Calculated properties

Task: estimate the DFT (r2SCAN) result for triclinic Ba₂Ca₂SeSTe₂ in P-1 (2 + 2 superlattice).
Answer: mean distance from S to its 6 nearest neighbours 3.114 Å